First-principles data

Formula, Symmetry, Theory, Result
B2F4, P2_1/c, r²SCAN+rVV10, me* (6° from [001]) 1.9 m_0; b-axis electron effective mass 2.4 m_0; CB effective mass me* at 6° from the a* direction 3.4 m_0
K3AgPu2S6, C2/m, r²SCAN+rVV10, electron effective mass in a direction tilted 3 degrees from the a axis 9.1 m_0; b-axis electron effective mass 10 m_0
C8H18N2NiP2S2, P2_1/c, r²SCAN+rVV10, me* (2° from [001]) 4.8 m_0; b-axis electron effective mass 24 m_0; CB effective mass me* at 2° from the a* direction 33 m_0
Cs2PdH2, I4/mmm, r²SCAN+rVV10, effective mass of electrons in the (001) plane 0.34 m_0; me* along c 0.59 m_0
BaBiF6, R-3m, r2SCAN, effective mass of electrons in the (001) plane 2.9 m_0; me* along c 1.2 m_0
K3MgCl5, I4/mcm, r²SCAN+rVV10, effective mass of electrons in the (001) plane 0.44 m_0; me* along c 0.43 m_0
K3CmSi2O7, P6_3/mmc, r2SCAN, effective mass of electrons in the (001) plane 0.60 m_0; me* along c 0.52 m_0
Cs3Sr2NpSe6, C2/m, r²SCAN+rVV10, electron effective mass along the a axis 1.4 m_0; b-axis electron effective mass 19 m_0
RbCePo2, P6_3/mmc, r²SCAN+rVV10, effective mass of electrons in the (001) plane 13 m_0
TlTiVO6, P4_2nm, r2SCAN, effective mass of electrons in the (001) plane 1.9 m_0; me* along c 1.1 m_0
Rb3Rh2O4, Cmcm, r2SCAN, me* along c 3.5 m_0
TaNb3V4O20, Pm, r2SCAN, electron effective mass in a direction tilted 8 degrees from the a axis 0.70 m_0; me* (8° from c*) 0.84 m_0; b-axis electron effective mass 0.88 m_0
Y2Te3, R-3, r²SCAN+rVV10, effective mass of electrons in the (001) plane 0.64 m_0; me* along c 2.8 m_0
Cu2ZnGeTeS3, Cm, r2SCAN, b-axis electron effective mass 0.16 m_0; me* (2° from [001]) 0.18 m_0; CB effective mass me* at 2° from the a* direction 0.21 m_0
KAsP2O8, R-3, r2SCAN, effective mass of electrons in the (001) plane 1.2 m_0; me* along c 1.7 m_0
SrCr2SnO6, R3, r²SCAN+U, effective mass of electrons in the (001) plane 0.71 m_0; me* along c 0.70 m_0
β-BiB3O6, -, r2SCAN, electron effective mass in a direction tilted 2 degrees from the a axis 3.9 m_0; b-axis electron effective mass 5.2 m_0; me* (2° from c*) 29 m_0
KHC2O4, P21/c, r²SCAN+rVV10, me* (6° from [101]) 1.3 m_0; me* (22° from [10−1]) 2.1 m_0; b-axis electron effective mass 7.2 m_0
RaHgF4, C2/c, r2SCAN, electron effective mass in a direction tilted 6 degrees from the a axis 0.54 m_0; b-axis electron effective mass 0.61 m_0; me* (6° from c*) 0.68 m_0
Cs4KH3F2, Immm, r²SCAN+rVV10, electron effective mass along the a axis 0.46 m_0; b-axis electron effective mass 0.96 m_0; me* along c 1.9 m_0
Li2NdReN4, Pmn2_1, r2SCAN, electron effective mass along the a axis 1.0 m_0; b-axis electron effective mass 1.3 m_0; me* along c 2.9 m_0
NaSrYH6, P3, r2SCAN, effective mass of electrons in the (001) plane 1.3 m_0; me* along c 0.60 m_0
Rb2LiTiCl6, C2/m, r²SCAN+U+rVV10, b-axis electron effective mass 3.3 m_0
C16H13BrO2S, P-1, r²SCAN+rVV10, me* (3° from [01−1]) 1.4 m_0; electron effective mass in a direction tilted 8 degrees from the a axis 10 m_0; me* (27° from [1−1−1]) 31 m_0
kesterite-type Cu2CoSnSe4, -, r2SCAN, effective mass of electrons in the (001) plane 0.35 m_0; me* along c 0.49 m_0
C10H4Cl4N2O2, C2/c, r²SCAN+rVV10, b-axis electron effective mass 2.4 m_0; CB effective mass me* at 6° from the a* direction 8.4 m_0; me* (6° from [001]) 12 m_0
YIn3Se6, P2_1/m, r²SCAN+rVV10, me* (18° from c*) 0.16 m_0; effective electron mass m*e (⊥ to that direction) 0.12 m_0
Rb2KYBr6, P21/c, r²SCAN+rVV10, b-axis electron effective mass 4.9 m_0; me* (4° from c*) 5.9 m_0; electron effective mass in a direction tilted 4 degrees from the a axis 14 m_0
K2VI5, C2, r²SCAN+U+rVV10, b-axis electron effective mass 1.9 m_0
CaTiS3, Pnma, r2SCAN, b-axis electron effective mass 0.34 m_0; electron effective mass along the a axis 0.48 m_0; me* along c 0.59 m_0
BaCu2GeS4, I-42m, r2SCAN, effective mass of electrons in the (001) plane 0.41 m_0; me* along c 0.48 m_0
Hf2ON2, P1, r2SCAN, me* (6° from [10−1]) 0.60 m_0; effective electron mass at 5° to the b* axis 0.68 m_0; me* (5° from [101]) 0.80 m_0